Relaxed structures from a DFT study of interstitial O near the interface of amorphous HfO2 on amorphous Al2O3

They can include metastable forms and reference structures, such as a clean host or a free molecule. Learned potentials proposed many of the starting structures, and made any amorphous part.

A periodic cell (Al52Hf40O159), relaxed in r2SCAN:
251
Lattice="11 0 0 0 11 0 0 0 23.3476" pbc="T T T"
Al 3.332 7.104 0.085
O 0.78 4.486 0.164
Hf 0.073 6.52 0.273
Hf 1.265 9.48 0.276
O 2.479 0.135 0.525
Hf 4.705 2.268 0.482
O 9.675 3.049 0.531
O 3.782 5.4 0.554
O 7.144 7.235 0.6
Hf 8.159 1.831 0.824
Hf 4.542 9.956 1.02
Hf 8.085 8.909 1.102
O 1.762 7.587 1.183
O 10.028 8.14 1.177
O 4.457 7.763 1.393
O 8.592 10.963 1.464
O 7.49 4.949 1.589
O 1.028 1.907 1.655
O 6.331 9.767 1.85
Hf 5.383 5.783 1.885
O 4.412 1.107 2.041
O 5.073 3.716 1.984
O 10.201 5.576 2.012
Hf 0.098 3.72 2.164
O 0.883 9.855 2.292
O 7.053 1.736 2.624
O 3.44 9.893 2.682
Hf 2.344 0.687 2.755
O 1.659 4.389 3.061
Hf 2.91 7.953 3.103
Hf 10.679 8.365 3.145
O 8.472 9.032 3.183
Hf 8.466 5.24 3.331
O 3.922 6.236 3.366
Hf 7.397 10.871 3.384
O 9.56 3.445 3.541
O 6.623 6.444 3.489
Hf 5.285 2.589 3.691
O 1.168 7.184 3.706
O 3.465 1.805 4.145
O 9.435 6.947 4.169
O 7.104 3.954 4.344
O 1.245 0.834 4.431
O 8.967 0.548 4.498
O 4.522 4.186 4.637
Hf 2.618 5.112 4.63
Hf 7.478 7.911 4.737
O 6.374 9.734 4.746
O 3.213 8.479 4.99
O 10.778 9.158 4.983
Hf 8.392 2.499 5.066
O 6.454 1.542 5.167
Hf 10.765 0.102 5.496
O 1.891 3.482 5.579
Hf 5.727 5.532 5.642
O 7.757 6.035 5.754
O 5.761 7.56 5.857
O 1.34 6.035 6.046
Hf 4.646 9.261 6.033
O 4.177 0.238 6.074
Hf 2.629 1.606 6.112
O 10.06 5.07 6.119
Hf 10.54 7.166 6.076
O 10.286 2.077 6.196
O 8.592 8.587 6.225
O 3.825 5.815 6.497
O 1.416 0.009 6.833
O 8.1 3.167 6.919
O 4.323 2.791 6.992
Hf 0.632 4.117 7.024
Hf 5.645 1.222 7.195
O 0.921 8.198 7.313
O 9.9 10.613 7.418
O 7.726 0.813 7.514
O 6.282 4.996 7.522
Hf 8.428 5.104 7.488
Hf 7.923 9.823 7.575
Hf 2.559 6.942 7.66
O 5.881 10.102 7.684
O 1.591 2.418 7.844
O 3.705 8.683 7.847
O 9.609 6.909 7.855
Hf 9.42 1.79 8.095
O 10.063 3.805 8.424
O 1.492 5.331 8.407
Hf 0.642 9.922 8.366
Hf 4.854 4.035 8.597
O 3.857 0.779 8.65
O 5.986 2.365 8.912
O 4.107 5.902 9.293
O 10.982 0.813 9.374
O 8.381 9.232 9.365
Hf 4.277 9.925 9.424
O 8.365 5.484 9.537
Hf 2.206 1.649 9.614
O 3.173 3.511 9.688
O 2.117 10.34 9.745
O 2.218 7.313 9.925
Hf 9.419 7.33 9.862
O 10.982 8.681 9.919
O 8.846 2.186 9.998
O 5.786 8.457 10.012
Hf 2.175 5.236 10.298
O 5.854 10.954 10.402
Hf 9.573 4.059 10.522
O 0.767 3.803 10.56
O 5.606 3.996 10.774
Hf 5.595 1.906 10.864
Hf 4.53 7.136 10.861
O 10.514 6.054 11.01
Hf 7.239 9.609 11.062
O 3.716 1.484 11.24
O 3.632 8.957 11.232
Hf 10.18 0.849 11.295
Hf 1.516 8.893 11.351
O 8.365 7.874 11.495
O 1.276 1.457 11.583
O 8.233 0.277 11.762
O 8.237 4.439 12.041
Al 6.504 4.755 12.044
O 3.2 5.962 12.01
O 6.13 6.499 12.016
O 10.156 2.704 12.12
O 10.97 10.12 12.097
Al 0.862 3.186 12.226
Al 2.733 1.222 12.722
O 6.458 2.087 12.688
Al 10.732 6.287 12.768
O 1.104 7.461 12.824
Al 7.466 7.334 12.972
O 6.806 9.098 12.992
O 0.631 4.789 13.103
O 2.119 10.464 13.206
Al 8.108 1.337 13.322
O 2.248 2.935 13.339
O 9.055 6.343 13.557
Al 2.731 6.631 13.626
O 4.224 0.664 13.669
O 9.802 0.725 13.68
O 6.567 4.605 13.84
Al 0.328 10.671 13.861
Al 8.355 4.551 13.963
O 3.521 8.216 14
Al 5.613 1.563 14.189
O 8.621 2.818 14.288
Al 3.557 10.03 14.273
O 7.005 0.487 14.52
O 4.354 5.891 14.477
Al 1.521 4.126 14.665
O 6.734 7.3 14.736
Al 6.809 9.725 14.657
O 0.858 1.225 14.838
Al 10.21 2.126 14.901
Al 4.88 7.554 15.02
Al 5.369 4.635 15.113
O 1.931 5.885 15.078
O 10.833 9.642 15.215
O 10.836 3.818 15.347
O 5.162 9.506 15.301
O 5.207 2.833 15.362
O 8.213 9.179 15.584
O 8.416 5.211 15.781
O 3.031 10.803 15.794
O 2.429 3.239 15.946
Al 8.2 7.305 15.868
Al 2.189 1.379 15.977
O 9.971 7.098 16.195
O 9.63 1.206 16.302
Al 9.317 10.407 16.314
Al 10.244 5.203 16.417
Al 0.066 8.461 16.522
O 4.294 7.362 16.689
Al 2.284 6.324 16.822
O 5.843 4.907 16.866
Al 4.322 10.338 17.027
Al 5.49 2.423 17.123
O 1.643 7.99 17.216
O 5.292 0.754 17.257
O 7.236 2.858 17.314
Al 7.63 4.659 17.31
O 0.709 5.588 17.337
Al 8.476 1.641 17.529
O 7.36 7.175 17.479
O 10.295 9.683 17.62
O 7.996 10.96 17.592
O 2.391 1.593 17.68
Al 2.513 3.425 17.749
Al 5.61 7.63 17.815
O 9.583 4.399 17.925
O 3.186 5.207 17.891
O 5.52 9.351 18.056
O 2.982 10.151 18.28
O 4.39 3.174 18.376
Al 4.891 4.982 18.436
Al 6.901 10.222 18.714
Al 2.125 8.735 18.783
O 1.148 3.638 18.889
Al 0.123 5.127 19
O 9.06 2.049 19.106
O 7.612 5.109 19.061
Al 2.387 0.596 19.174
O 5.332 6.576 19.178
Al 8.033 6.946 19.246
Al 10.601 10.406 19.209
O 0.598 0.823 19.39
O 9.762 6.795 19.508
O 7.716 8.841 19.503
Al 8.817 3.82 19.573
O 0.599 9.016 19.66
O 1.117 6.26 19.995
O 3.067 7.908 19.998
O 6.711 0.412 20.098
O 2.67 2.058 20.179
Al 0.875 2.452 20.17
O 5.358 4.402 20.261
Al 3.966 3.18 20.36
O 9.41 10.779 20.425
Al 8.265 1.281 20.537
O 10.311 4.112 20.532
Al 0.01 7.567 20.469
O 3.906 10.474 20.741
Al 2.69 6.282 20.792
O 2.447 10.65 20.796
O 7.846 3.043 20.88
Al 5.774 6.051 20.964
O 7.314 6.952 20.981
O 2.997 4.514 21.128
Al 4.095 8.717 21.242
Al 7.341 8.684 21.221
Al 5.398 0.304 21.355
O 5.056 2.195 21.409
Al 6.374 3.467 21.643
O 5.763 9.341 21.559
O 4.384 6.918 21.739
O 0.495 2.399 21.93
O 0.115 8.075 22.187
Al 9.553 10.647 22.174
O 8.454 1.008 22.325
Al 10.39 3.839 22.38
O 6.426 5.079 22.395
O 1.98 6.327 22.453
O 8.455 9.281 22.459
O 9.472 5.51 22.711
Al 2.53 4.532 22.906
O 3.225 8.899 22.857
O 0.098 10.949 22.915
O 5.276 0.375 23.113
Al 1.386 1.505 23.25
O 2.858 2.769 23.22
O 6.613 2.724 23.302
Al 7.8 5.701 23.331

A periodic cell (Al52Hf40O159, charge -1, net moment 1 μB), relaxed in r2SCAN:
251
Lattice="11 0 0 0 11 0 0 0 23.3476" pbc="T T T"
Al 3.293 7.145 0.067
O 0.747 4.514 0.168
Hf 0.033 6.55 0.255
Hf 4.699 2.237 0.382
Hf 1.184 9.502 0.374
O 2.403 0.167 0.544
O 9.659 3.1 0.558
O 3.736 5.442 0.559
O 7.113 7.264 0.615
Hf 8.176 1.841 0.819
Hf 4.505 10.02 0.965
Hf 8.052 8.947 1.095
O 1.706 7.592 1.211
O 10.033 8.23 1.153
O 4.418 7.81 1.363
O 8.601 10.979 1.484
O 7.466 4.972 1.582
O 0.986 1.939 1.691
O 6.307 9.842 1.791
O 5.057 3.722 1.946
Hf 5.344 5.788 1.869
O 4.423 1.087 1.957
O 10.183 5.645 2.025
Hf 0.076 3.77 2.168
O 0.84 9.877 2.363
O 7.06 1.753 2.619
O 3.396 9.918 2.641
Hf 2.352 0.721 2.76
O 1.642 4.409 3.073
Hf 2.899 7.98 3.09
Hf 10.657 8.321 3.144
O 8.432 9.02 3.173
Hf 8.424 5.248 3.332
O 3.9 6.254 3.34
Hf 7.388 10.888 3.39
O 9.546 3.47 3.539
O 6.594 6.444 3.495
Hf 5.311 2.622 3.659
O 1.173 7.186 3.743
O 3.511 1.802 4.122
O 9.413 6.944 4.184
O 7.093 3.942 4.339
O 8.983 0.541 4.485
O 1.284 0.847 4.458
O 4.526 4.207 4.625
Hf 2.621 5.137 4.63
Hf 7.458 7.909 4.739
O 6.354 9.725 4.723
O 3.229 8.527 4.962
O 10.765 9.143 4.974
O 6.477 1.523 5.144
Hf 8.4 2.489 5.063
Hf 10.786 0.087 5.488
O 1.935 3.483 5.585
Hf 5.713 5.528 5.679
O 7.746 6.019 5.756
O 5.769 7.565 5.888
Hf 4.652 9.266 6.04
O 4.204 0.249 6.082
Hf 2.655 1.602 6.125
O 10.065 5.052 6.112
O 1.332 6.022 6.057
Hf 10.551 7.155 6.067
O 10.299 2.063 6.183
O 8.582 8.587 6.218
O 3.811 5.878 6.454
O 1.436 10.995 6.832
O 8.103 3.151 6.916
O 4.38 2.798 7.028
Hf 0.65 4.105 7.018
Hf 5.673 1.218 7.223
O 0.927 8.194 7.31
O 9.926 10.6 7.407
O 7.757 0.801 7.502
O 6.28 4.979 7.547
Hf 8.437 5.085 7.48
Hf 7.942 9.813 7.58
Hf 2.558 6.947 7.673
O 5.903 10.099 7.693
O 1.612 2.402 7.845
O 9.614 6.899 7.835
O 3.709 8.687 7.848
Hf 9.456 1.764 8.091
O 10.086 3.781 8.407
O 1.51 5.313 8.406
Hf 0.666 9.921 8.381
O 3.857 0.761 8.646
Hf 4.927 3.966 8.694
O 6.019 2.279 8.99
O 4.146 5.853 9.312
O 0 0.788 9.384
O 8.433 9.219 9.36
Hf 4.287 9.921 9.441
O 8.399 5.457 9.523
Hf 2.224 1.645 9.641
O 3.2 3.489 9.704
Hf 9.473 7.301 9.845
O 2.136 10.331 9.764
O 2.267 7.3 9.901
O 0.026 8.657 9.926
O 8.885 2.163 9.99
O 5.807 8.438 9.996
Hf 2.198 5.218 10.295
O 5.853 10.908 10.445
O 0.817 3.742 10.537
Hf 9.614 4.029 10.505
O 5.637 3.931 10.816
Hf 4.547 7.122 10.851
Hf 5.644 1.84 11.011
O 10.583 6.005 10.966
Hf 7.277 9.573 11.045
O 3.653 8.94 11.248
Hf 10.177 0.845 11.322
O 3.741 1.448 11.276
Hf 1.538 8.896 11.384
O 8.408 7.803 11.453
O 1.302 1.425 11.603
O 8.219 0.287 11.748
O 8.273 4.398 12.007
Al 6.551 4.751 12.028
O 3.208 5.953 11.999
O 6.164 6.488 11.973
O 10.19 2.707 12.114
O 10.977 10.104 12.102
Al 0.9 3.155 12.219
Al 10.767 6.241 12.733
Al 2.767 1.194 12.774
O 6.409 2.002 12.841
O 1.1 7.434 12.801
Al 7.522 7.281 12.958
O 6.964 9.054 12.964
O 0.677 4.761 13.079
O 2.119 10.447 13.243
Al 8.058 1.314 13.359
O 2.25 2.898 13.367
O 9.115 6.287 13.527
Al 2.733 6.603 13.626
O 9.816 0.733 13.655
O 4.193 0.658 13.78
O 6.65 4.684 13.806
Al 8.411 4.53 13.949
Al 0.334 10.664 13.871
O 3.395 8.197 14.056
O 8.627 2.801 14.293
O 4.391 5.941 14.411
Al 3.558 10.002 14.367
O 7.093 0.402 14.579
Al 5.569 1.4 14.574
Al 6.873 9.647 14.631
Al 1.532 4.069 14.67
O 6.789 7.274 14.716
O 0.851 1.194 14.887
Al 10.21 2.107 14.899
Al 4.864 7.601 14.988
Al 5.441 4.736 15.055
O 1.965 5.809 15.071
O 5.207 9.415 15.068
O 10.799 9.638 15.206
O 5.219 3.009 15.284
O 10.825 3.811 15.323
O 8.23 9.146 15.651
O 8.426 5.199 15.793
Al 8.2 7.293 15.896
O 3.015 10.741 15.899
Al 2.172 1.318 16.048
O 2.385 3.178 15.99
O 9.977 7.075 16.203
O 9.63 1.214 16.321
Al 10.243 5.185 16.416
Al 9.29 10.419 16.351
Al 0.041 8.465 16.499
O 5.26 0.944 16.57
O 4.326 7.334 16.668
Al 2.271 6.273 16.799
O 5.847 4.887 16.877
Al 5.489 2.612 17.033
O 1.598 7.918 17.163
Al 7.637 4.68 17.329
O 0.718 5.51 17.337
Al 4.231 10.678 17.34
O 7.25 2.874 17.357
O 7.335 7.18 17.479
O 7.974 0.002 17.614
Al 8.5 1.667 17.565
O 10.328 9.71 17.634
O 2.479 1.546 17.755
Al 2.525 3.392 17.77
Al 5.597 7.742 17.787
O 9.581 4.394 17.938
O 3.173 5.208 17.915
O 5.543 9.496 17.937
O 2.809 10.086 18.313
O 4.393 3.198 18.376
Al 4.891 5.062 18.441
Al 2.051 8.635 18.72
Al 6.932 10.243 18.766
O 1.15 3.561 18.921
Al 0.137 5.058 19.004
O 9.135 2.064 19.135
O 7.599 5.125 19.074
O 4.553 0.579 19.186
O 5.343 6.673 19.163
Al 10.698 10.397 19.236
Al 2.654 0.577 19.341
Al 7.969 6.959 19.268
O 9.693 6.831 19.509
O 7.674 8.827 19.492
O 0.799 0.698 19.566
Al 8.813 3.846 19.586
O 0.615 8.971 19.7
O 1.069 6.243 19.989
O 3.016 7.877 19.956
O 6.835 0.394 20.175
Al 0.914 2.372 20.217
O 5.316 4.493 20.236
O 2.661 2.074 20.359
Al 3.946 3.239 20.359
O 9.46 10.769 20.404
O 10.284 4.175 20.549
Al 10.944 7.541 20.47
Al 8.316 1.298 20.564
Al 2.639 6.298 20.802
O 3.457 10.581 20.801
O 7.835 3.063 20.868
Al 5.166 0.352 21.038
Al 5.699 6.125 20.984
O 7.252 6.996 21.028
O 2.97 4.552 21.148
Al 7.213 8.746 21.195
Al 3.91 8.829 21.187
O 5.591 9.38 21.312
O 5.04 2.297 21.405
Al 6.372 3.503 21.634
O 4.303 6.976 21.75
O 0.441 2.413 21.957
Al 9.544 10.617 22.146
O 0.018 8.071 22.178
O 8.567 1.06 22.333
Al 10.357 3.866 22.381
O 6.363 5.103 22.408
O 8.325 9.347 22.441
O 1.922 6.36 22.458
O 9.426 5.527 22.721
O 3.106 8.938 22.849
O 5.115 0.356 22.913
Al 2.499 4.558 22.921
O 0.079 10.933 22.899
Al 1.345 1.555 23.291
O 6.625 2.707 23.284
O 2.822 2.799 23.252
Al 7.755 5.736 23.321

A periodic cell (Al52Hf40O159, charge -1, net moment 1 μB), relaxed in r2SCAN:
251
Lattice="11 0 0 0 11 0 0 0 23.3476" pbc="T T T"
Al 7.663 5.75 0.009
O 0.788 4.707 0.153
O 2.232 0.056 0.404
Hf 10.833 6.685 0.38
Hf 4.914 2.291 0.478
O 9.747 3.052 0.562
O 3.706 5.658 0.645
O 6.716 7.199 0.643
Hf 8.216 1.79 0.801
Hf 4.342 10.157 1.087
Hf 7.739 8.928 1.163
O 9.51 7.97 1.293
O 1.056 8.229 1.395
O 8.438 10.902 1.45
O 4.21 7.979 1.491
O 1.031 2.013 1.594
O 7.489 5.061 1.649
O 4.155 1.156 1.897
O 5.079 3.82 1.956
Hf 5.345 5.892 1.979
O 10.204 5.597 2.062
O 6.092 9.841 2.051
Hf 0.08 3.793 2.212
O 6.856 1.727 2.447
O 3.121 10.031 2.735
Hf 2.217 0.841 2.855
O 1.673 4.418 3.097
Hf 10.587 8.601 3.071
Hf 2.786 8.076 3.174
O 8.325 9.136 3.237
O 0.429 10.46 3.156
Hf 8.453 5.306 3.398
O 3.843 6.359 3.391
O 9.556 3.474 3.534
Hf 7.279 10.96 3.471
O 6.569 6.505 3.561
Hf 5.339 2.706 3.694
O 1.046 7.348 3.79
O 9.386 7.046 4.127
O 3.601 1.826 4.17
O 7.115 3.951 4.335
O 8.967 0.631 4.41
O 1.292 1.34 4.559
O 4.565 4.307 4.605
Hf 2.659 5.178 4.661
Hf 7.491 7.966 4.788
O 6.432 9.806 4.947
O 3.254 8.567 5.009
O 6.51 1.534 5.061
Hf 8.46 2.533 5.094
O 10.631 9.092 5.104
Hf 10.858 0.1 5.21
O 2.049 3.572 5.67
Hf 5.748 5.584 5.694
O 7.79 6.008 5.708
O 5.782 7.59 5.921
O 10.08 5.012 6.012
Hf 10.604 7.197 5.977
O 4.226 0.27 6.122
Hf 2.673 1.647 6.131
O 1.357 6.049 6.051
Hf 4.675 9.29 6.114
O 10.294 2.078 6.151
O 8.544 8.473 6.359
O 3.842 5.882 6.505
O 1.448 10.97 6.67
O 8.102 3.185 6.936
O 4.445 2.855 6.991
Hf 0.65 4.133 6.996
Hf 5.695 1.253 7.201
O 0.982 8.213 7.28
O 9.918 10.638 7.34
O 7.759 0.845 7.425
Hf 8.493 5.114 7.458
O 6.334 5.06 7.563
Hf 7.957 9.853 7.563
Hf 2.562 6.957 7.691
O 1.602 2.387 7.834
O 9.755 6.827 7.826
O 5.902 10.146 7.775
O 3.733 8.689 7.891
Hf 9.483 1.761 8.036
Hf 0.668 9.964 8.249
O 10.107 3.8 8.394
O 1.53 5.309 8.399
Hf 4.941 4.049 8.637
O 3.903 0.825 8.682
O 6.052 2.352 8.938
O 0.018 0.804 9.341
O 4.149 5.903 9.314
O 8.422 9.228 9.344
Hf 4.307 9.952 9.443
O 8.409 5.477 9.511
Hf 2.218 1.664 9.628
O 3.226 3.508 9.662
O 2.136 10.352 9.693
Hf 9.484 7.314 9.809
O 0.017 8.693 9.842
O 2.223 7.287 9.912
O 8.895 2.163 9.955
O 5.813 8.454 10.034
Hf 2.206 5.208 10.287
O 0.827 3.741 10.543
Hf 9.595 4.03 10.489
O 5.873 10.938 10.474
O 5.633 3.987 10.786
Hf 5.594 1.89 10.866
Hf 4.556 7.135 10.872
O 10.572 6.025 10.97
Hf 7.291 9.581 11.047
O 3.629 8.952 11.214
Hf 10.215 0.828 11.262
O 3.712 1.497 11.259
Hf 1.515 8.871 11.286
O 8.418 7.836 11.459
O 1.289 1.421 11.598
O 8.286 0.252 11.749
O 8.268 4.423 12.022
Al 6.538 4.742 12.049
O 3.221 5.936 11.994
O 6.163 6.484 12.014
O 10.172 2.687 12.086
O 0 10.091 12.075
Al 0.879 3.158 12.228
Al 2.748 1.188 12.745
O 6.505 2.056 12.664
Al 10.761 6.254 12.737
O 1.123 7.436 12.792
Al 7.523 7.306 12.949
O 6.887 9.066 12.979
O 0.65 4.756 13.096
O 2.136 10.457 13.247
Al 8.159 1.31 13.302
O 2.248 2.892 13.365
O 9.091 6.31 13.54
O 4.272 0.608 13.636
Al 2.736 6.592 13.608
O 9.861 0.724 13.659
O 6.601 4.567 13.838
Al 0.354 10.65 13.855
Al 8.39 4.523 13.964
O 3.535 8.175 13.975
Al 5.66 1.507 14.145
O 8.66 2.79 14.274
Al 3.593 9.998 14.28
O 4.382 5.832 14.445
O 7.051 0.439 14.494
Al 6.839 9.674 14.648
Al 1.541 4.078 14.691
O 6.762 7.272 14.714
O 0.881 1.183 14.902
Al 10.245 2.102 14.911
Al 4.894 7.501 14.986
Al 5.395 4.577 15.115
O 1.958 5.834 15.069
O 10.815 9.611 15.182
O 5.276 2.745 15.343
O 5.186 9.446 15.262
O 10.851 3.801 15.362
O 8.22 9.148 15.619
O 8.446 5.175 15.788
O 3.101 10.81 15.809
Al 8.199 7.272 15.876
O 2.422 3.191 15.993
Al 2.199 1.352 16.058
O 9.97 7.079 16.196
O 9.655 1.184 16.3
Al 9.324 10.389 16.334
Al 10.262 5.188 16.442
Al 0.064 8.442 16.48
O 4.239 7.294 16.641
O 5.863 4.918 16.831
Al 2.343 6.28 16.804
Al 5.569 2.303 17.096
O 1.646 7.957 17.123
Al 4.3 10.298 17.081
O 7.294 2.821 17.317
Al 7.605 4.649 17.308
O 5.426 0.615 17.364
O 0.73 5.6 17.357
O 7.331 7.111 17.456
Al 8.543 1.621 17.556
O 10.383 9.711 17.612
O 8.045 10.943 17.604
O 2.495 1.551 17.763
Al 2.622 3.375 17.813
Al 5.559 7.528 17.782
O 3.179 5.174 17.931
O 9.613 4.396 17.959
O 5.464 9.249 18.026
O 4.471 3.126 18.157
O 2.905 10.125 18.29
Al 4.866 4.843 18.467
Al 6.803 10.266 18.634
Al 2.083 8.671 18.676
O 1.16 3.595 18.891
Al 0.193 5.102 19.009
O 9.207 2.005 19.119
O 7.569 5.038 19.08
O 5.354 6.463 19.134
Al 7.931 6.935 19.233
Al 10.678 10.439 19.222
Al 2.632 0.645 19.314
O 9.659 6.771 19.446
O 7.638 8.844 19.437
O 0.773 0.76 19.528
Al 8.86 3.808 19.562
O 0.57 8.935 19.611
O 3.122 7.93 19.868
O 6.792 0.444 20.063
O 1.04 6.318 20.092
Al 0.865 2.447 20.219
O 2.646 2.182 20.333
O 5.09 4.353 20.36
Al 10.824 7.546 20.44
O 9.455 10.689 20.443
O 3.938 10.984 20.412
Al 8.34 1.24 20.526
O 10.342 4.106 20.579
O 7.863 2.997 20.806
Al 5.685 6.029 20.918
Al 2.623 6.502 20.907
Al 3.801 9.256 20.933
O 7.214 6.97 20.961
Al 3.709 3.285 21.109
Al 7.123 8.707 21.115
O 1.905 9.833 21.072
Al 5.426 0.36 21.272
O 5.568 9.421 21.256
O 2.7 4.776 21.362
O 5.134 2.207 21.528
Al 6.415 3.465 21.573
O 4.336 6.854 21.688
O 0.478 2.371 22.021
O 10.679 8.157 22.113
Al 9.393 10.438 22.188
O 8.507 0.974 22.314
O 6.41 5.06 22.325
Al 10.422 3.904 22.424
O 8.094 9.276 22.496
O 1.937 7.078 22.598
O 9.368 5.547 22.775
O 3.503 9.093 22.782
O 3.277 3.069 23.016
Hf 1.363 9.315 22.975
O 10.878 10.774 23.042
O 5.351 0.332 23.099
Al 2.541 4.667 23.13
Al 0.924 1.232 23.339
O 6.791 2.798 23.275
Al 3.66 7.303 23.263
